- InGaZnO4 quenched into the amorphous state at 3 K ps⁻¹, O atom (bonded to 1 In, 1 Ga and 2 Zn; 3.73 Å from the defect) at an O vacancy holding two H (charge +2; as one H on metal and a hydroxyl; the missing O was bonded to 2 In and 1 Zn; nearest metals In at 2.1 Å, Zn at 2.1 Å, In at 2.2 Å, Ga at 2.9 Å and Zn at 3.4 Å): LAK on r²SCAN geometries (remark: such values missed their lab check; a learned potential made the glass) ¹⁷O quadrupole coupling constant (C_Q) 3.15 MHz